Calculated properties

r²SCAN gives platinum pernitride (PtN2) in Pa-3, no. 205 an energy above the convex hull of 359 meV atom⁻¹, a crystal binding energy relative to isolated atoms of 4.74 eV per atom, a mass density of 13.23 g/cm^3 and a formation energy per atom including spin-orbit coupling of 0.345 eV per atom.
In the lab, SiC (R3m) shows a density of 3.218 g/cm³ (51R, 300 K). In the lab, SiC (phase not stated) shows a cohesive energy of 295 kcal/mol (four-coordinate structure). r²SCAN predicts that 51R-silicon carbide in R3m, no. 160 has an energy above the convex hull of 0.0 meV atom⁻¹, a crystal binding energy relative to isolated atoms of 6.44 eV per atom and a mass density of 3.22 g/cm^3.